Computed values

Crystal & Space group & Case & Functional & True tensile stress (at 1% tensile strain) [GPa] & True tensile stress (at 2.5% tensile strain) [GPa] & True tensile stress (at 5% tensile strain) [GPa] & True tensile stress (at 7.5% tensile strain) [GPa] & True tensile stress (at 10% tensile strain) [GPa] & True tensile stress (at 12.5% tensile strain) [GPa] \\
\hline
gallium(III) antimonide & F-43m & uniaxial tension along [100] superimposed on a constant hydrostatic pressure of 4 GPa, other stress components relaxed, stress and strain relative to the hydrostatic state & DFT (PBEsol) & 0.62 & 1.60 & 3.33 & 5.11 & 6.87 & 8.55 \\